1. a-InGaZnO (In:Ga:Zn = 1:1:4), metal with a share of the trapped electrons at an O vacancy holding one H (charge -1; with two electrons trapped on metals): HSE06 ΔSCF on r2SCAN geometries (remark: not checked against measurements; a learned potential made the glass; without the cell's charged background, about 0.2 eV higher per unit of positive charge; some sites may ionize in a larger cell; some sites include a lasting rearrangement of the glass; most sites are probably less stable than at charge +1) average Ga 2p binding energy shift for 7 sites occupied by Ga, with respect to the Ga average in the defect-free film -0.57 eV, Ga 2p CLS (min. of 7 Ga sites, site BE minus average Ga BE in the defect-free film) -1.36 eV, Ga 2p core-level shift (CLS) from the mean Ga 2p BE of the defect-free film, maximum across the 7 sites that are Ga 0.07 eV
2. dissociation of adsorbed CF3C(O)O into adsorbed CF2C(O)O and F on F-precovered Ir(111) (7.8 F atoms per nm²), periodic surface cell of 1.03 square nanometres: RPBE//rev-vdW-DF2 (remark: not checked against measurements) ΔE_r (each adsorbed species calculated separately) 1.41 eV
3. Ti atom dissolved interstitially in amorphous TiB2, optimized from starting points in the largest free-volume pockets, avg. over sites: r²SCAN (remark: this method missed its lab check; a learned potential made the glass; the glass settled further at some sites; single hops understate the barrier to diffusion) minimum migration energy for one hop 2.92 eV, solution energy at the saddle point of the lowest-barrier hop, relative to bulk Ti 1.35 eV
4. gaseous MoBr2(CO)4, name: dibromotetracarbonylmolybdenum: G0W0@ωB97X-D3(BJ)//ωB97X-D3(BJ) (remark: not checked against measurements) BE of occupied level 7 (levels counted from the highest, degeneracies grouped) 11.3 eV, BE of occupied level 8 (levels counted from the highest, degeneracies grouped) 12.0 eV, BE of occupied level 9 (levels counted from the highest, degeneracies grouped) 12.2 eV, BE of occupied level 10 (levels counted from the highest, degeneracies grouped) 15.0 eV, BE of occupied level 11 (levels counted from the highest, degeneracies grouped) 16.3 eV, BE of occupied level 12 (levels counted from the highest, degeneracies grouped) 17.0 eV
5. cubic BN (F-43m, cubic), decohesion between adjacent (100) planes, fracture surfaces ending in B and N layers respectively, originally 0.90 Å apart: r²SCAN areal density of broken bonds 30.7 per nm², longitudinal elastic constant normal to the plane 823 GPa
6. 4H-SiC (P63mc, hexagonal), scandium-gallium pair (Sc_Si–Ga_Si), 4H polytype, charge -1, spin 1/2, on the hexagonal site of Si and the quasi-cubic site of Si, about Cs symmetry, nucleus: Si with 4 C at 1.87 to 1.89 Å, 4.51 Å from the atom with the most spin, mean of 2 alike: HSE (remark: the isotropic part lacks core polarization) Si-29 contact hyperfine constant -4.26 MHz, anisotropic part b of the silicon-29 hyperfine interaction (where A∥ = a + 2b) -1.97 MHz
7. alpha-cristobalite SiO2 (101) surface carrying 4.9 × 10¹⁴ single silanols/cm², band of the O-H stretch of hydrogen-bonded OH bonded to Si (the lower in wavenumber of 2 such; one mode per cell) at the reacting site before the step In-O-H* + HfCl4 → In-O-HfCl3* + HCl (earlier: InMe3 binds at O-H and loses Me as CH4, then H2O replaces the grafted group's Me with OH, releasing CH4 (twice)), slab model with a cell area of 1.6 nm²: r2SCAN+rVV10 (remark: not checked against measurements) I_IR per cell (E ⊥ surface) 170 km/mol
8. cubic Al4Sb3As (P-43m, cubic), substitutional gold on the aluminum site, atomically ordered alloy, growth limit most favourable to defect formation, gold and aluminum chemical potentials of -0.42 and -0.48 eV, respectively, measured from the elements: r2SCAN+rVV10 with HSE06 band edges (remark: not checked against measurements) formation energy at the VBM for charge state 0 2.03 eV, formation energy at the VBM for charge state -1 2.57 eV, formation energy at the VBM for charge state -2 3.59 eV, formation energy for E_F in the middle of the band gap 1.86 eV
9. H-covered Si(111), reaction GeH3(g) + H* → GeH4(g) (abstraction by a radical) at a surface Si atom, 1.15 nm² cell: r2SCAN+rVV10 (remark: not checked against measurements) adsorption energy before reaction (negative if bound) -0.19 eV, overall reaction energy, from separated reactants to separated products -0.26 eV, energy of the adsorbed products relative to the separated reactants, before desorption -0.41 eV, desorption energy of the volatile product 0.15 eV
10. (OH2)_S in free-standing monolayer 2H-MoS2: r2SCAN+rVV10 (remark: the same atoms are lower as another defect; such values missed their lab check) charge-state transition level (2+/+) referenced to the VBM 0.16 eV, charge-state transition level (2+/+) under the CBM 1.61 eV, vacuum-referenced (+2/+1) charge transition level -6.00 eV, charge-state transition level (+/0) referenced to the VBM 0.47 eV, charge-state transition level (+/0) under the CBM 1.30 eV, vacuum-referenced (+1/0) charge transition level -5.69 eV
11. rutile SnO2 (P42/mnm, tetragonal), substitutional osmium on the tin site, lowest-energy structure taken separately for each charge: DD-r2SCAN (remark: the supercell may bias an open shell's anisotropy; not checked against measurements) algebraically smallest eigenvalue of P_ij, the elastic dipole tensor, in the 0 charge state (positive if the crystal expands) -5.4 eV, middle principal value of the elastic dipole tensor P_ij at q = 0 (positive = expands the crystal) -4.8 eV, P_1 in the 0 charge state (elastic dipole principal values ordered P_1 ≥ P_2 ≥ P_3, positive for dilatation of the crystal) -2.0 eV
12. cubic AlSb (F-43m, cubic), substitutional silicon on the aluminum site, net charge -1, off-centre Si in the optimised geometry, akin to an interstitial with an adjacent vacancy: GGA-PBEsol (remark: from a small supercell, whose images affect the defect strongly) Si–Sb distance for the 3 nearest Sb atoms among the neighbors of Si and of its initial site 2.65 Å, Si–Sb stretching force constant for the 3 nearest Sb atoms among the neighbors of Si and of its initial site 4.9 eV/Å², Si–Al distance for the 2 nearest Al atoms among the neighbors of Si and of its initial site 3.09 Å, Si–Al stretching force constant for the 2 nearest Al atoms among the neighbors of Si and of its initial site 0.5 eV/Å², Si–Al distance for the 3rd nearest Al atom among the neighbors of Si and of its initial site 3.11 Å, radial force constant for the 3rd shortest Si–Al contact (counting Al atoms neighbouring Si or its unrelaxed site) 0.5 eV/Å²
13. wet-etch reaction in which liquid water breaks the Ge-Ge bond of germanium modeled as a GeH2(GeH3)-GeH3 cluster, direct reaction in pure water with no adduct, 6 more waters included explicitly, alternative to the lowest route found: ωB97M-V/C-PCM//B3LYP-D4 (remark: this method missed its lab check; ωB97M-V's barriers for Ge and SiGe are far above those from measured etch rates) Gibbs free energy barrier at 25 °C (largest rise from the reactants or any preceding minimum) 190.9 kJ/mol
14. pre-reactive complex for the protonolysis reaction W(NH2)2F4 + NH3 → W(NH2)3F3 + HF in the gas phase, singlet spin state: ωB97M-V//ωB97X-D3(BJ) (remark: not checked against measurements) ΔH(298 K) relative to separated reactants -58.6 kJ/mol
15. amorphous In-Zn-O with In:Zn = 1:5, O atom (bonded to 5 Zn; to 4 Zn without the defect; 3.32 Å from the defect) at interstitial H (charge -1; as H on metal; nearest metals Zn at 1.6 Å, Zn at 1.8 Å, Zn at 2.2 Å, Zn at 3.3 Å and Zn at 3.3 Å): LAK on r2SCAN geometries (remark: such values missed their lab check; a learned potential made the glass; usually not the lowest form at this charge; includes a lasting rearrangement of the glass) ¹⁷O quadrupole coupling constant (C_Q) 2.66 MHz
16. wurtzite Al0.67Sc0.33N(0001) capacitor with short-circuited Mo(110) electrodes, 8 cation planes thick, ordered alloy with zigzag chains of the rarer cation, bcc Mo strained to fit the film, single domain, with Si in place of all the outermost cations at its top interface: RPBE on r2SCAN+rVV10 geometries (remark: not checked against measurements; an interface reacted; such voltages were far off in lab checks, mostly with the wrong sign) (φ_n^top − φ_n^bottom)/e at zero displacement field 0.20 V